compound & space group & method & remark & hole mass (harmonic mean over directions) [m_e] \\
\hline
tetragonal F6 Mg1 Ra2 & I4/mmm, tetragonal & rSCAN & doubtful & 3.409 \\
monoclinic Ag1 As1 K1 Rb1 & P21/m, monoclinic & r²SCAN+rVV10 & doubtful & 3.006 \\